Simulation summary

With r2SCAN with spin–orbit coupling, we obtain for SrCaMgBi₂ (Cmc2₁, no. 36) a valence spin splitting of 20 meV, a valence spin splitting coefficient α of 0.63 eV Å, a conduction spin splitting of 0.00 meV and a conduction spin splitting coefficient α of 0.26 eV Å.